Calculated properties

* (3-aminopropyl)triethoxysilane adsorbed on α-cristobalite SiO2(101) with 4.9 single silanols per nm², coverage 0.61 per nm², intact: r2SCAN+rVV10 (remark: this method missed its lab check) adsorption energy E_ads (negative = exothermic) -1.61 eV